Calculated properties

Task: estimate the HSE06 hybrid DFT result for Cs3ClBr2 (space group P-3m1, #164).
Answer: calculated bandgap 5.5 eV

Q: What does PBEsol+SOC give for Zr5Co (space group P4/mmm, #123) (using the Ti5Co cell parameters)?
A: The DOS within ~0.2 eV of E_F is 0.896 states/eV per atom.